Computed values

corundum (Al2O3), substitutional zinc impurity at the aluminum site paired with a substitutional zinc impurity at the aluminum site (Zn_Al–Zn_Al), charge +1, spin 3/2, about C1 symmetry, nucleus: Zn with 6 O at 1.92 to 2.14 Å, part of the defect, 2.05 Å from the atom with the most spin
functional: PBEsol on HSE06 geometries
remark: the ground state is unsure
⁶⁷Zn quadrupolar coupling constant CQ: 14.2 MHz
spin-up minus spin-down electron count in the atom's Voronoi cell: 0.182 electrons